LuAlCO in R-3m, #166; SOGGA11; hole effective mass m_h* harmonically averaged over directions: 0.432 m0
CaBi2SO3 in Cm, #8; r2SCAN; hole effective mass m_h* harmonically averaged over directions: 1.032 m0; highest Γ-point phonon frequency of the simulation cell: 511.6 cm⁻¹
Fr6Te2SeS in P3, #143; PBEsol; hole effective mass m_h* harmonically averaged over directions: 1.088 m0; G_H: 6.06 GPa; isotropic Young's modulus in the Voigt–Reuss–Hill (VRH) scheme: 15.80 GPa; highest Γ-point phonon frequency of the simulation cell: 360.9 cm⁻¹; mixing energy relative to Fr3TeSe and Fr3TeS in the P-6 structure: 3.654 meV per atom; ν (Hill average): 0.305
In2Ga2AlP5 in R3m, #160; PBEsol; hole effective mass m_h* harmonically averaged over directions: 0.213 m0